Computed values

With r²SCAN, we obtain for Si3GeSn2 [Imm2] (+2% (001) biaxial strain) an energy difference ΔE with respect to the unstrained lattice of 7.306 meV/atom and a half-trace of the in-plane stress tensor (compression negative) of 2.334 GPa. Calculations on α-SnO [P4/nmm] (+1.5% biaxial strain in the (001) plane) with rev-vdW-DF2 yield an energy difference ΔE with respect to the unstrained lattice of 3.702 meV/atom and a half-trace of the in-plane stress tensor (compression negative) of 2.338 GPa. With PET-OMat-S (machine-learned potential), we obtain for Ta2NbAl9 intermetallic [Fmmm] (uniaxial strain ∥ [001]: +1.6%) an energy difference ΔE with respect to the unstrained lattice of 3.119 meV/atom and a uniaxial stress (tension positive) of 3.905 GPa. Calculations on the strontium aluminum arsenide Sr3AlAs3 [Cmce] (uniaxial strain ∥ [100]: -3%) with PET-OMAD-S (machine-learned potential) yield an energy difference ΔE with respect to the unstrained lattice of 5.966 meV/atom and a uniaxial stress (tension positive) of -2.359 GPa.